{"formula": "non-crystalline SiO2 with 4.1 surface OH groups per square nanometer", "case": "reaction O-H* + SiH3Cl → O-SiH3* + HCl, 1.45 nm² surface unit cell", "xc": "r2SCAN+rVV10", "remark": "this method missed its lab check on barriers; one patch of a glass that a learned potential made; the reference surface relaxed to a lower form; the slab has a lower form", "transition-state energy (relative to the separated reactants) [eV]": 0.40}
{"formula": "non-crystalline Al2O3 with 7.2 surface OH groups per square nanometer", "case": "reaction O-H* + MoOCl4 → O-MoOCl3* + HCl at a full inhibitor layer of acetic acid (bound by AcOH + OH* → C2H3O2* + H2O; 5.4 per nm²), less one molecule per cell,, 1.11 nm² surface unit cell", "xc": "HSE06-D3(BJ)//r2SCAN+rVV10", "remark": "not checked against measurements; a surface atom is drawn up, over an unknown barrier; an unconfirmed saddle; one patch of a glass that a learned potential made; the reference layer relaxed to a lower form; the slab has a lower form", "transition-state energy (relative to the separated reactants) [eV]": 0.78, "activation barrier (from the adsorbed state) [eV]": 1.81, "shift of the transition-state energy by the inhibitor (inhibited less uninhibited surface, each at its best site) [eV]": 2.16}
{"formula": "a-Si3N4 with 4.3 NH2/nm² and 4.3 NH/nm²", "case": "reaction N-H* + WCl5 → N-WCl4* + HCl at a full inhibitor layer of acetic acid (bound by AcOH + NH2* → C2H3O2* + NH3; 4.3 per nm²), less one molecule per cell,, 1.16 nm² surface unit cell", "xc": "rev-vdW-DF2//r2SCAN+rVV10", "remark": "not checked against measurements; an unconfirmed saddle; its edge-sharing tetrahedra may be unusually reactive; one patch of a glass that a learned potential made; the slab has a lower form", "transition-state energy (relative to the separated reactants) [eV]": 0.37, "activation barrier (from the adsorbed state) [eV]": 1.48, "shift of the transition-state energy by the inhibitor (inhibited less uninhibited surface, each at its best site) [eV]": 1.68}
{"formula": "clean Ru(0001) surface", "case": "reaction [C5H14NSi]* + Ru(EtCp)(NC4H4) → EtCp* + [C5H14NSi]Ru(NC4H4)* (Ru(EtCp)(NC4H4) = (ethylcyclopentadienyl)(pyrrolyl)ruthenium) at a full inhibitor layer of (dimethylamino)trimethylsilane (bound by SiMe3(NMe2) → SiC5H14N* + ½ H2; 1.9 per nm²), 1.57 nm² surface unit cell", "xc": "optB88-vdW//r2SCAN+rVV10", "remark": "not checked against measurements; from a constrained structure, not a true saddle", "transition-state energy (relative to the separated reactants) [eV]": 3.91, "activation barrier (from the adsorbed state) [eV]": 4.74}